According to RPBE//rev-vdW-DF2, CH$_{3}$C(ads) → CH$_{2}$C(ads) + H(ads) on the Ir(100) surface has an energy barrier for the surface reaction from the adsorbed initial state of 0.92 eV. At the r2SCAN molecular dynamics level, the recoil ejection of GeCl from the surface of p(2×2)-reconstructed Ge(100) slab (initially adsorbate-free, tilted dimers) with Cl added at a surface density of 3.1 nm⁻² (recoil: 6.1 eV to whole GeCl, direction: outward normal, Ge-Ge bonds to surface: 3, depth of group's Ge below highest atom: 2.03 Å, cell: 1.28 nm², temperature: 0 K, one trajectory) shows a restoring force on the GeCl group at t = 16.24 fs of 2.65 eV/Å, a restoring force on the GeCl group at t = 33.82 fs of 3.37 eV/Å, a restoring force on the GeCl group at t = 57.56 fs of 1.52 eV/Å, a restoring force on the GeCl group at t = 82.61 fs of 1.04 eV/Å, a restoring force on the GeCl group at t = 109.41 fs of 0.91 eV/Å and a restoring force on the GeCl group at t = 145.13 fs of 0.80 eV/Å. At the RPBE//rev-vdW-DF2 level, dissociation of adsorbed Al(C$_{2}$H$_{5}$)Br into Al(C$_{2}$H$_{5}$)* and Br* on Al-terminated ZrAl$_{3}$(110) (D0₂₃ structure) (remark: this method puts whole depositions too far uphill) shows an energy change of the surface reaction, each species adsorbed on its own of -0.17 eV. At the r²SCAN level, an O atom (neighbours Ga at 1.95 Å (which has 4 O), In at 2.23 Å (6 O), In at 2.24 Å (5 O), In at 2.35 Å (6 O); 2.42 Å from the defect) at an O vacancy (charge 0; the missing O was bonded to 2 In and 1 Ga; nearest metals In at 1.9 Å, In at 2.1 Å, Ga at 2.2 Å, In at 3.6 Å and In at 3.6 Å) in amorphous In-Ga oxide (In:Ga = 2:1) (remark: such values missed their lab check; a learned potential made the glass; it may ionize in a larger cell) shows a C_Q (e²qQ/h) of ¹⁷O of -2.39 MHz and an electric-field-gradient (EFG) asymmetry η of 0.84. According to rev-vdW-DF2, the band of the Si-N stretch of NH2 bonded to Si (the higher in wavenumber of 2 such; 2 modes per cell) at the reacting site after the step N-H* + Hf(NMe2)4 → N-Hf(NMe2)3* + HNMe2 on β-Si$_{3}$N$_{4}$(0001) with 6.0 NH$_{2}$/nm² and 6.0 NH/nm² (cell area 1.5 nm²) (remark: the product may have lower forms) has an average interatomic distance in the bonds that stretch of 1.727 Å. At the PBEsol ΔSCF on r2SCAN geometries level, an Al atom (bonded to 1 O at 1.84 Å and 8 Ti at 2.67 to 3.21 Å; bonded to the added O; 4.1 Å into the electrode from the electrode's outer plane) at interstitial O (4.0 Å into the electrode from the electrode's outer plane) in a stack of amorphous HfO$_{2}$ film with Ti$_{3}$AlC(001) top and bottom electrodes (remark: atoms' shifts narrowly missed their lab check; one small model of the interface; the stack's own moments are left out) shows an Al 2p XPS peak position in binding energy (E$_{F}$ = 0, calibrated to one measured peak) of 72.89 eV. At the DD-RSH-CAM level, a substitutional potassium impurity at the calcium site (KCa) in fluorite CaF$_{2}$ (remark: the host's gap may be too wide; this method missed its lab check) shows a (+/0) donor level above the valence band of 3.11 eV, a (+/0) donor level below the conduction band of 10.23 eV, a (0/-) acceptor level above the valence band of 3.72 eV and a (0/-) acceptor level below the conduction band of 9.62 eV. According to HSE, Ti on Si's site next to interstitial C in 4H-SiC [P63mc] (4H polytype, charge -1, spin 1/2, on the quasi-cubic site of Si, about Cs symmetry, nucleus: Ti with 5 C at 1.91 to 2.09 Å, part of the defect, 1.91 Å from the atom with the most spin) (remark: transition-metal guests' couplings missed their lab check; much of the isotropic part may be the PAW potential's error; the orbital term is left out, and may be large) has a principal titanium-47 hyperfine parameter closest to zero of 4.56 MHz, an intermediate-magnitude principal value of the ⁴⁷Ti hyperfine tensor of 5.12 MHz, a ⁴⁷Ti principal hyperfine coupling constant (largest in magnitude) of 11.4 MHz and a core-polarization contribution to the ⁴⁷Ti isotropic hyperfine coupling of 6.28 MHz. At the ωB97M-V/SMD//B3LYP-D4 level, the wet chemical oxidation of the Si-Si bond in silicon (cluster model SiH$_{2}$(SiH$_{3}$)-SiH$_{3}$) by aqueous HO$_{2}$⁻ (1 extra explicit H2O, 1 M etchant, multistep oxidation) (remark: this method missed its lab check; with so few waters the separated reactants lie too high, so the etchant seems too reactive) shows a relative Gibbs energy of the pre-reactive complex (25 °C, separated reactants as zero) of 23.7 kJ mol⁻¹, a G$_{rel}$ of the 1st TS (forming Si–O bond, 25 °C, zero at separated reactants) of 26.5 kJ mol⁻¹, a Gibbs free energy of the intermediate (bond intact) relative to the separated reactants at 25 °C of 8.4 kJ mol⁻¹, a relative Gibbs energy of TS2 at 25 °C (forming Si–O, breaking Si–Si and O–O, separated reactants = 0) of 36.5 kJ mol⁻¹ and a Gibbs free energy of the product complex relative to the separated reactants at 25 °C of -498.1 kJ mol⁻¹. At the HSE06//r2SCAN+rVV10 level, the HF/α-Al$_{2}$O$_{3}$(1$\bar{1}$02) adsorption system (1.6 molecules nm⁻², initially clean surface) (1.22 nm² surface cell) shows a highest occupied state of the slab's upper half relative to the vacuum level of -7.94 eV and a conduction band minimum of the slab's upper half relative to vacuum of -1.89 eV. At the ωB97X-D3(BJ) level, gaseous NbCl5(py)⁻ (doublet, anion of: pentachloro(pyridine)niobium) shows a highest chlorine atomic spin population (Hirshfeld) of 0.06 and a Hirshfeld spin density on the pyridine ligand of 0.03. At the r2SCAN+rVV10 level, the etch step (*O)3SiF + HF(g) + HF(g) → (*O)2SiF2 + *OH + HF(g) (HF breaking the Si-O back bond, with a second HF as the proton's relay) on amorphous SiO2 with 4.1 F per nm² (at the Si that starts bonded to F at 1.56, O at 1.61, O at 1.62 and O at 1.64 Å, whose 1.64 Å bond breaks, 1.45 nm² cell) (remark: one patch of a glass that a learned potential made; one site of one small amorphous model; the surface is metastable, as it has a lower form) shows a ZPE correction to the activation energy from the adsorbed state of -0.10 eV, a ΔZPE (separated reactants → TS) of 0.06 eV, a ZPE contribution to E$_{coads}$ of both molecules before reaction of 0.16 eV and a ZPE correction to the reaction energy (separated reactants → separated products) of 0.08 eV. According to r2SCAN on r2SCAN+rVV10 geometries, a C atom (in C4H10O3P; bonded to 3 H and C) of reacted BuPO3H2 (split into C4H10O3P (on Ti) and H (on Ti)) on bare TiN(100) (coverage 0.56 per nm²) (remark: other products may be lower; the hole is probably overscreened in this small cell; a charge-transfer final state, so the main line may lie higher) has a Bader atomic charge q(C) in the core-hole final state, hole charge counted of -1.20 e and an extra electrons in the adsorbate's Bader volumes with the core hole relative to the ground state (overestimate of charge transfer) of 0.64. According to r2SCAN+rVV10, diffusion of the Si vacancy along the coincidence interface of tetragonal MoSi2(110) with two sheets of graphene (matched at 4:13 surface cells, rotated by 13.9°, graphene strained by 2.1% and 1.8%) (remark: the same calculation in r2SCAN missed its lab check; an idealized interface) has a migration barrier in the easiest direction minus the bulk's, plus the segregation energy of -1.23 eV. According to PBEsol on rescaled r2SCAN geometries, Ar at a vacancy trap on the Si sublattice of RhSi [Pnma] (Ar with 6 Rh and 4 Si neighbors) (remark: not checked against measurements; the small cell strains the interstitial, raising its energy) has an E$_{b}$ of interstitial Ar to the vacancy (no ZPE, E$_{b}$ > 0 for attraction) of 4.69 eV and a vacancy trap binding energy for the argon interstitial (attraction positive, r2SCAN ZPVE included) of 4.69 eV. According to RPBE ΔSCF on r2SCAN+rVV10 geometries, a Cl atom (in Cl3Ta; bonded to Ta) of reacted TaCl5 (split into Cl3Ta (on Ta) and 2 × Cl (on Ta)) on Ta(110) (clean surface) (coverage = 0.81/nm2) (remark: its lab check passed, but had no case like this; other products may be lower) has a BE(Cl 2p3/2) relative to the Fermi edge with single-line experimental calibration of 198.68 eV.